{"compound": "CaYPtCu", "space_group": "Amm2", "method": "r²SCAN", "imaginary part of the interband dielectric function at 0.5 eV": 44, "imaginary part of the interband dielectric function at 0.75 eV": 53, "imaginary part of the interband dielectric function at 1 eV": 39, "imaginary part of the interband dielectric function at 1.25 eV": 26, "imaginary part of the interband dielectric function at 1.5 eV": 18, "imaginary part of the interband dielectric function at 2 eV": 13}
{"compound": "KBiGeO4", "space_group": "P21/m", "method": "r²SCAN shifted to the HSE06 gap", "direct absorption onset at α = 1 μm⁻¹ [eV]": 4.25, "theoretical absorption onset energy minus bandgap [eV]": 0.02, "direct absorption onset at α = 10 μm⁻¹ [eV]": 5.06, "direct optical absorption coefficient α at λ = 589 nm [per μm]": 0.00, "theoretical maximum power conversion efficiency of a 0.5 μm thick solar cell from direct absorption [%]": 0.0}
{"compound": "BiCr(SeO3)3", "space_group": "P212121", "method": "r²SCAN+U", "magnitude of the Cr quadrupole coupling constant [MHz]": 7.46, "highest Cr NQR frequency [MHz]": 3.83}
{"compound": "CaLaNi4Sn2", "space_group": "P-6m2", "method": "r²SCAN", "magnitude of the La quadrupole coupling constant [MHz]": 54.7, "highest La NQR frequency [MHz]": 11.7, "Vzz at the Sn nucleus [×10²¹ V/m²]": 17.7, "(Vxx − Vyy)/Vzz at the Sn site": 0.00}
{"compound": "Sr2Au3Sn4Bi", "space_group": "P-4m2", "method": "r²SCAN", "width of the hyperbolic frequency range [eV]": 0.00, "average imaginary part of the interband relative permittivity (800–2500 nm)": 37}
{"compound": "Tl2PbHgCl6", "space_group": "R3", "method": "r²SCAN+rVV10 shifted to the HSE06 gap", "ordinary index no at 589 nm (E ⊥ c)": 2.18, "real part of the refractive index for E ∥ c at 589 nm": 2.12}
{"compound": "iron chromite", "space_group": "I41/amd", "method": "r²SCAN+U", "slope of Eg versus pressure [meV/GPa]": -0.8, "theoretical band-gap deformation potential dE_g/d ln V [eV]": 0.16, "theoretical hydrostatic deformation potential of the lowest direct gap (dE/d ln V) [eV]": 0.29, "logarithmic derivative of the magnetic moment with respect to volume": 0.23, "bulk modulus −V(∂P/∂V) [GPa]": 193, "expt.": "FeCr2O4 (chromite, spinel, Fd-3m): bulk modulus 203.3 GPa (single crystal, 298 K, adiabatic)"}
{"compound": "BaNd2Sc2O7", "space_group": "P42/mnm", "method": "r²SCAN", "hole effective mass mh* in the (001) plane [m0]": 6.4, "effective mass of holes in the c direction [m0]": 4.3}
{"compound": "Ni2RuRh3", "space_group": "Fddd", "method": "r²SCAN", "average volume of nickel atoms by Bader partitioning [Å3]": 10.4, "average volume of ruthenium atoms by Bader partitioning [Å3]": 13.6, "average volume of rhodium atoms by Bader partitioning [Å3]": 14.0}
{"compound": "CaMgRhIn3", "space_group": "Pmma", "method": "r²SCAN", "Drude plasma frequency [eV]": 3.81, "RMS Fermi velocity [×10⁵ m/s]": 5.78, "ρλ [×10⁻¹⁶ Ω m²]": 20.9, "minimum plasma frequency [eV]": 3.12, "max. plasma freq. [eV]": 4.79, "resistivity × MFP along the best axis [×10⁻¹⁶ Ω m²]": 13.3}
{"compound": "Pd2Pt8In", "space_group": "C2/m", "method": "r²SCAN", "cell volume per atom [A^3/atom]": 15.5}
{"compound": "ZrNbSi2", "space_group": "Pmc21", "method": "r²SCAN", "⟨q_Bader⟩(Zr) [e]": 1.39, "⟨q_Bader⟩(Nb) [e]": 0.84, "⟨q_Bader⟩(Si) [e]": -1.12}
{"compound": "MgIn6Ga8", "space_group": "R-3", "method": "r²SCAN", "Drude plasma frequency [eV]": 5.96, "RMS Fermi velocity [×10⁵ m/s]": 8.62, "ρλ [×10⁻¹⁶ Ω m²]": 12.8, "minimum plasma frequency [eV]": 5.79, "max. plasma freq. [eV]": 6.30, "resistivity × MFP along the best axis [×10⁻¹⁶ Ω m²]": 11.6}
{"compound": "cubic antiperovskite Ba3AsN", "method": "r²SCAN+rVV10", "dNN(Ba–N) [Å]": 2.69, "dNN(Ba–As) [Å]": 3.81}
{"compound": "CuHgF3", "space_group": "P-1", "method": "r²SCAN shifted to the HSE06 gap", "direct absorption onset at α = 1 μm⁻¹ [eV]": 3.66, "theoretical absorption onset energy minus bandgap [eV]": 0.12, "direct absorption onset at α = 10 μm⁻¹ [eV]": 5.12, "direct optical absorption coefficient α at λ = 589 nm [per μm]": 0.00, "theoretical maximum power conversion efficiency of a 0.5 μm thick solar cell from direct absorption [%]": 0.6}
{"compound": "C8H6O4S2W", "space_group": "P-1", "method": "r²SCAN+rVV10", "n(W 5d) per atom summed over filled states": 4.9, "band center ε_5d − E_VBM of occupied W states [eV]": -3.41, "n(H 1s) per atom summed over filled states": 0.6, "band center ε_1s − E_VBM of occupied H states [eV]": -5.05, "n(C 2p) per atom summed over filled states": 2.5, "band center ε_2p − E_VBM of occupied C states [eV]": -5.58}
{"compound": "TlCoAsCl6", "space_group": "P312", "method": "r²SCAN+U+rVV10", "magnitude of the spin contribution to the cobalt magnetic moment in the presence of SOC [μB]": 2.67, "total spin magnetic moment with spin-orbit coupling [μB per formula unit]": 3.00}
{"compound": "Cd2PdNpO6", "space_group": "C2/m", "method": "HSE", "theoretical band-gap energy [eV]": 2.37}
{"compound": "C6H6S5", "space_group": "P21/c", "method": "r²SCAN+rVV10 shifted to the HSE06 gap", "static refractive index n(0)": 2.08, "ε_inf": 4.31, "589 nm refractive index": 2.21, "birefringence in the long-wavelength limit": 0.454, "birefringence Δn at 589 nm": 0.589, "V-number": 8.2}
{"compound": "Na3Y2ScS6", "space_group": "C2/m", "method": "r²SCAN", "dNN(Sc–S) [Å]": 2.62, "dNN(Y–S) [Å]": 2.73, "dNN(Na–S) [Å]": 2.86}
{"compound": "GaSiAsTe", "space_group": "P3m1", "method": "r²SCAN+rVV10", "energy separation between the two highest valence bands [eV]": 0.75}
{"compound": "RbCuPdSe5", "space_group": "P21/m", "method": "r²SCAN", "⟨q_Bader⟩(Rb) [e]": 0.82, "⟨q_Bader⟩(Cu) [e]": 0.42, "⟨q_Bader⟩(Pd) [e]": 0.14, "⟨q_Bader⟩(Se) [e]": -0.28}
{"compound": "Rb3CdH5", "space_group": "I4/mcm", "method": "r²SCAN", "convex hull distance ΔE_hull [meV atom⁻¹]": 0.0, "cohesive energy per atom [eV atom⁻¹]": 1.91, "ρ_calc [g/cm³]": 3.23}
{"compound": "PdCu5Al6", "space_group": "Cmmm", "method": "r²SCAN", "intensity reflection coefficient at 450 nm [%]": 70, "intensity reflection coefficient at 550 nm [%]": 68, "intensity reflection coefficient at 633 nm [%]": 68, "intensity reflection coefficient at 650 nm [%]": 68}